With r²SCAN, we obtain for the (010) surface of Ga2Al3As5 (space group Cm) (4.0 Å film) an E_vac − E_VBM of 5.75 eV.

Calculations on W substituting for Ta (site 2 of 2) in Ta4VMoC4 (space group P-1) (1 in 12) with HSE (remark: doubtful: the cell isn't fully relaxed) yield a density of states N(E) averaged over approximately EF ± 0.4 eV of 0.394 states/eV per atom.

With HSE, we obtain for a MnFe2Ga(100) slab (space group Immm) (8.8 Å film) a magnetization M of 2.42 μ_B/atom.

Calculations on LuNbSi (space group P4/nmm) with GGA-PBEsol yield a density of states N(E) averaged over approximately EF ± 0.4 eV of 0.762 states/eV per atom, an elastic modulus C11 of 129.4 GPa, an elastic modulus C12 of 150.0 GPa, an elastic modulus C13 of 72.53 GPa, an elastic modulus C33 of 230.0 GPa and an elastic modulus C44 of 69.77 GPa.

Calculations on MoPd6Al (space group P4/mmm) with GGA-PBEsol yield a density of states N(E) averaged over approximately EF ± 0.4 eV of 0.693 states/eV per atom, a spin polarisation in the vicinity of the Fermi level of 11.32 % and a highest spin moment of any atom of 0.380 μ_B.

With HISS, we obtain for Bi2SbTe (space group R-3m) a density of states N(E) averaged over approximately EF ± 0.2 eV of 0.568 states/eV per atom and a ⟨vF⟩ of 11.12 10⁵ m/s.

Calculations on a Rh3Pt(100) slab (space group I4/mmm) (5.7 Å film) with BEEF-vdW yield a density of states N(E) averaged over approximately EF ± 0.2 eV of 1.717 states/eV per atom.

Calculations on the (100) surface of RhGa3 (space group P42/mnm) (12.9 Å film) with HSE (remark: doubtful: it includes the strain energy of another functional's geometry) yield a specific surface energy of 1.54 J/m^2.

With LDA, we obtain for a MnP-type nickel germanide(100) slab (10.6 Å film) a density of states N(E) averaged over approximately EF ± 0.2 eV of 0.453 states/eV per atom.

Calculations on the (001) surface of WAlO4 (space group P21/c) (10.0 Å film) with PET-OMAD-S (machine-learned potential) yield a specific surface energy of 1.49 J/m^2.

Calculations on a neutral Ge-on-W antisite (next to 3 Ge and 7 Si) in VW4Ge2Si8 (space group Fmm2) (45-atom cell) with r²SCAN yield a mean radial shift ⟨Δr⟩ of the defect's first neighbours (negative if inward) of 0.073 Å and a maximum change in position of a host atom of 0.203 Å.

With HSE12s, we obtain for Co(Ni) in SrNi2Zn3 (space group P6/mmm) (1 in 12) a density of states N(E) averaged over approximately EF ± 0.4 eV of 0.398 states/eV per atom.

With r²SCAN, we obtain for a Ca2SF2(10-11) slab (space group P-3m1) (9.0 Å film) an electron affinity of 0.89 eV.

Calculations on Lu substituting for Y in Y2Mo2O7 (space group Fd-3m) (1 in 8) with HSE yield a total spin magnetic moment of the cell of 16 μ_B and a highest spin moment of any atom of 1.329 μ_B.

Calculations on a sheet of Zr3S2Se4 with HISS yield a calculated maximum gap around the Fermi energy of 1.770 eV and a calculated E_LUMO − E_HOMO of 1.770 eV.

With GGA-PBEsol, we obtain for Al substituting for B (site 2 of 2) in HgB4O7 (space group Pmn21) (1 in 16) (remark: doubtful: the cell isn't fully relaxed) a substitution energy of -0.39 eV.

Calculations on pseudowollastonite-type strontium metasilicate with B3LYP yield a calculated maximum gap around the Fermi energy of 6.770 eV and a calculated E_LUMO − E_HOMO of 6.770 eV.

With rev-vdW-DF2, we obtain for In6Ga2Te3Se3S2 (space group Cm) an average bond length from Se to its 3 closest atoms of 2.624 Å and an average bond length from Te to its 3 closest atoms of 2.784 Å.

Calculations on Se(Cl) (3-fold site) in Na2Mn3Cl8 (space group R-3m) (1 in 16) with MN15 yield a calculated maximum gap around the Fermi energy of 2.979 eV, a calculated E_LUMO − E_HOMO of 0.000 eV, a total spin magnetic moment of the cell of 29 μ_B and a highest spin moment of any atom of 4.579 μ_B.

Calculations on neutral V(Si) (next to 5 Fe, 2 Ir and 6 Si) in Fe3IrSi4 (space group R3) (32-atom cell, from the pure elements) with SevenNet-0 (machine-learned potential) yield an E_f of 1.69 eV.

With r²SCAN, we obtain for Al(Si) in Pt3Si (space group C2/m) (1 in 8) a substitution energy of -0.70 eV.

With SCAN+rVV10, we obtain for a neutral In vacancy (site 2 of 3) in Sc2RhIn8 (space group P4/mmm) (33-atom cell, from the pure elements) (remark: doubtful: it includes the strain energy of another functional's geometry) an E_f of 1.02 eV.

Calculations on neutral Sr(Sb) (3-fold site) in Sr3Pd4Sb4 (space group Pmmm) (33-atom cell) with HSE12 yield a density of states N(E) averaged over approximately EF ± 0.4 eV of 0.184 states/eV per atom.

With optPBE-vdW, we obtain for Te(P) (site 2 of 3) in La2Pd3AuP4 (space group C222) (1 in 12) a density of states N(E) averaged over approximately EF ± 0.4 eV of 0.391 states/eV per atom.

With r²SCAN, we obtain for a Ni3Te2Se4(110) slab (space group C2/m) (7.2 Å film) a density of states N(E) averaged over approximately EF ± 0.2 eV of 0.587 states/eV per atom.

Calculations on Cu(Ti) in NiAs-type titanium monosulfide (1 in 18) with GGA-PBEsol yield a substitution energy of 3.01 eV.

With r2SCAN+D3(BJ)-ATM, we obtain for a neutral Ti vacancy (site 3 of 3) in Ti5In6 (space group Immm) (33-atom cell, Ti-rich) an E_f of 1.61 eV.

With MACE-MPA-0 (machine-learned potential), we obtain for the (11-20) surface of Sn3Ge4C (space group P3m1) (6.1 Å film) a specific surface energy of 0.42 J/m^2.

With MACE-MPA-0 (machine-learned potential), we obtain for the (110) surface of Co4ZnAl5 (space group P4/mmm) (8.0 Å film) a specific surface energy of 1.71 J/m^2.

Calculations on the (10-10) surface of NbMo6 (space group R-3) (3.4 Å film) with r²SCAN yield a density of states N(E) averaged over approximately EF ± 0.2 eV of 1.221 states/eV per atom.

With HSE, we obtain for TaRh (space group P4/nmm) (remark: doubtful: it includes the strain energy of another functional's geometry) a formation energy per atom of -0.57 eV/atom.

With GGA-PBEsol, we obtain for a Pb3Zn2S5(010) slab (space group C2/m) (8.2 Å film) an E_vac − E_VBM of 5.01 eV.